## L12 TiPd3, -3% [111] uniaxial strain
MEAM (force field) results
energy relative to the unstrained cell: 8.578 meV/atom
uniaxial stress, positive in tension: -6.120 GPa

## anatase titanium(IV) oxide in I41/amd, [001]–[100] shear strain: +4.5%
r2SCAN+D3(BJ)-ATM results
energy relative to the unstrained cell: 3.600 meV/atom
shear stress: 2.267 GPa

## InGaAl4P2As4 in Cm, ε_biax = +3% in the (100) plane
r2SCAN meta-GGA results
energy relative to the unstrained cell: 20.75 meV/atom
mean in-plane stress, positive in tension: 4.629 GPa

## Au3Cu in Pm-3m, ε_biax = -2% in the (110) plane
DFT-LDA results
energy relative to the unstrained cell: 6.993 meV/atom
mean in-plane stress, positive in tension: -3.596 GPa

## CuGaSeTe in I212121, ε_biax = +2.4% in the (100) plane
r2SCAN+rVV10+SOC results
energy relative to the unstrained cell: 6.643 meV/atom
mean in-plane stress, positive in tension: 1.787 GPa

## Rb4SSe in P4/mmm, ε_biax = -0.5% in the (001) plane
r2SCAN meta-GGA results
energy relative to the unstrained cell: 0.194 meV/atom
mean in-plane stress, positive in tension: -0.151 GPa

## Pt2Mo-type VNi2 in Immm, +1.6% biaxial strain in the (010) plane
MACE-MPA-0 (machine-learned potential) results
energy relative to the unstrained cell: 3.305 meV/atom
mean in-plane stress, positive in tension: 2.668 GPa

## GaAl2BN4 in I-42m, -3% biaxial strain in the (001) plane
DFT (PBEsol) results
energy relative to the unstrained cell: 20.49 meV/atom
mean in-plane stress, positive in tension: -12.11 GPa

## LiNbO3-type zinc metatitanate in R3c, (0001) plane strained biaxially by +3%, remaining dimensions unchanged
DFT (PBEsol) results
energy relative to the unstrained cell: 26.20 meV/atom
mean in-plane stress, positive in tension: 12.76 GPa

## Sc2CH2 in P-3m1, (0001) plane strained biaxially by +1%, remaining dimensions unchanged
PET-OMat-S (machine-learned potential) results
energy relative to the unstrained cell: 1.899 meV/atom
mean in-plane stress, positive in tension: 2.787 GPa

## wurtzite gallium mononitride in P63mc, (11-20) plane strained biaxially by +3%, remaining dimensions unchanged
PET-MAD-S 1.6 (machine-learned potential) results
energy relative to the unstrained cell: 27.57 meV/atom
mean in-plane stress, positive in tension: 12.17 GPa

## H4PbNCl3 in R3, [1-100]–[0001] shear strain: +2.25%
CHGNet 0.3.0+D3(BJ) (machine-learned potential) results
energy relative to the unstrained cell: 0.185 meV/atom
shear stress: 0.085 GPa

## Ge5Si in I-4m2, (001) plane strained biaxially by +1.6%, remaining dimensions unchanged
r2SCAN meta-GGA results
energy relative to the unstrained cell: 5.517 meV/atom
mean in-plane stress, positive in tension: 2.633 GPa

## In2PbGeTe2 in Cm, ε_biax = +2% in the (001) plane
vdW-DF3-opt2 results
energy relative to the unstrained cell: 4.369 meV/atom
mean in-plane stress, positive in tension: 1.122 GPa

## herzenbergite (stannous sulfide), ε_biax = -1.5% in the (001) plane
DFT-LDA results
energy relative to the unstrained cell: 2.033 meV/atom
mean in-plane stress, positive in tension: -0.958 GPa

## In2Ga2S3Se in R3m, ε_biax = -1% in the (0001) plane
r2SCAN+D3(BJ) results
energy relative to the unstrained cell: 1.778 meV/atom
mean in-plane stress, positive in tension: -1.171 GPa

## LuScTe2BrCl in Pmm2, ε_biax = -3% in the (001) plane
r2SCAN+D3(BJ) results
energy relative to the unstrained cell: 19.30 meV/atom
mean in-plane stress, positive in tension: -3.524 GPa

## Mg2SnSiN4 in I-42m, -1.5% [100] uniaxial strain
r2SCAN meta-GGA results
energy relative to the unstrained cell: 0.964 meV/atom
uniaxial stress, positive in tension: -1.660 GPa

## δ-WN in P-6m2, +3.6% shear strain between [1-100] and [11-20]
PET-OMat-S (machine-learned potential) results
energy relative to the unstrained cell: 9.092 meV/atom
shear stress: 7.367 GPa

## MgLaCu2 in Fm-3m, +2.4% biaxial strain in the (111) plane
r2SCAN meta-GGA results
remark: doubtful
energy relative to the unstrained cell: 2.019 meV/atom

## Rb2HfCl2I4 in C2/m, -0.5% [100] uniaxial strain
r2SCAN meta-GGA results
energy relative to the unstrained cell: 0.064 meV/atom
uniaxial stress, positive in tension: -0.112 GPa

## carborundum (SiC) in Cmmm, [010]–[100] shear strain: +4.5%
DFT-LDA results
energy relative to the unstrained cell: 1.223 meV/atom
shear stress: 0.646 GPa

## Fe7Al2 in P-3m1, ε_biax = +1.2% in the (0001) plane
EAM (force field) results
energy relative to the unstrained cell: 3.389 meV/atom
mean in-plane stress, positive in tension: 3.556 GPa

## PbTa2O6 in P4/mmm, +1.5% uniaxial strain along [001]
r2SCAN meta-GGA results
energy relative to the unstrained cell: 2.935 meV/atom
uniaxial stress, positive in tension: 4.372 GPa